L12 scandium trialuminide (No. 221), Mo_Sc; GGA-PBEsol (remark: not checked against measurements); change in formation energy at a hydrostatic volume change of -1.5%: -86 meV; change in formation energy at a hydrostatic volume change of +1.5%: 84 meV; change in formation energy at -2% biaxial strain in the (001) plane: -203 meV; change in formation energy at +2% biaxial strain in the (001) plane: 152 meV; change in formation energy at -1% strain under uniaxial stress along [100]: -40 meV; change in formation energy at +1% strain under uniaxial stress along [100]: 32 meV
the reaction Zn(C2H5)F* → ZnF* + C2H5* on W(110); RPBE//rev-vdW-DF2 (remark: this method puts whole depositions too far uphill; an adsorbate has partly split); reaction energy (each species adsorbed separately): -0.07 eV
amorphous oxide with a metal composition of In:Ga:Zn = 1:3:2, In atom (neighbours O at 2.09, 2.14, 2.16, 2.17 and 2.26 Å; nearest metal Zn at 3.03 Å; 5.8 Å from the defect) at an O vacancy holding one H (charge 0; as H on metal; the missing O was bonded to 2 Ga and 1 Zn; nearest metals Ga at 1.7 Å, Zn at 2.0 Å, Ga at 2.8 Å, Ga at 3.3 Å and Ga at 3.3 Å); LAK on r2SCAN geometries (remark: not checked against measurements; a learned potential made the glass; it may ionize in a larger cell; the isotropic part lacks core polarization; this form is never the stable one in HSE06); isotropic ¹¹⁵In hyperfine coupling: 45.2 MHz; principal ¹¹⁵In hyperfine value (smallest in size): 44.3 MHz; principal ¹¹⁵In hyperfine value (middle in size): 45.3 MHz; principal ¹¹⁵In hyperfine value (largest in size): 45.9 MHz
adsorption system AlH3(N(CH3)3) on ruthenium (0001); optB88-vdW//rev-vdW-DF2 (remark: the same calculation in rev-vdW-DF2 missed its lab check on binding energies); harmonic free energy of adsorption at 10 Pa (200 °C): -2.62 eV; harmonic free energy of adsorption at 10 Pa (300 °C): -2.35 eV; harmonic free energy of adsorption at 10 Pa (400 °C): -2.08 eV
amorphous Al2O3 with 7.2 OH/nm², reaction O-H* + Hf(NMe2)4 → O-Hf(NMe2)3* + HNMe2 (Hf(NMe2)4 = tetrakis(dimethylamido)hafnium) at a full inhibitor layer of (dimethylamino)trimethylsilane (bound by SiMe3(NMe2) + H* → SiC3H9* + C2H7N; 2.7 per nm²), less one molecule per cell,, surface cell area 1.11 nm²; rev-vdW-DF2//r2SCAN+rVV10 (remark: not checked against measurements; one patch of a glass that a learned potential made; the slab has a lower form); transition-state energy (relative to the separated reactants): -0.42 eV; activation barrier (from the adsorbed state): 0.49 eV; reaction energy (from the separated reactants to the adsorbed products): -1.10 eV; reaction energy (from the separated reactants to the separated products): -1.20 eV
cleavage of the In–P bond by HF in water for the InCl2(H2O)-PH2 cluster model of InP, 3 additional explicit water molecules, 1 M etchant, pathway in which the metal first binds the incoming group; ωB97M-V/C-PCM//B3LYP-D4 (remark: this method missed its lab check; includes the metal's uptake of water; the metal may hold too few waters); Gibbs energy of the product complex relative to the separated reactants (25 °C): -9.7 kJ/mol
amorphous ternary oxide containing gallium and zinc in a mole ratio of 1 to 2, O atom (bonded to 2 Ga and 1 Zn; 2.34 Å from the defect) at an O vacancy (charge +2; the missing O was bonded to 4 Zn; nearest metals Zn at 2.1 Å, Zn at 2.4 Å, Zn at 2.5 Å, Zn at 2.9 Å and Ga at 3.0 Å); LAK on r2SCAN geometries (remark: such values missed their lab check; a learned potential made the glass; includes a lasting rearrangement of the glass); quadrupole coupling C_Q of ¹⁷O: 2.89 MHz
the gas-phase protolysis TiCl4 + H2O2 → Ti(OOH)Cl3 + HCl; transition-state theory with Eckart tunneling on PW6B95-D3(BJ)//ωB97X-D3(BJ) (remark: the same calculation in ωB97M-V missed its lab check on rates); log10 of the rate constant in cm³ molecule⁻¹ s⁻¹ (100 °C, high-pressure limit): -18.3; log10 of the rate constant in cm³ molecule⁻¹ s⁻¹ (200 °C, high-pressure limit): -17.4; log10 of the rate constant in cm³ molecule⁻¹ s⁻¹ (300 °C, high-pressure limit): -16.8; log10 of the rate constant in cm³ molecule⁻¹ s⁻¹ (400 °C, high-pressure limit): -16.3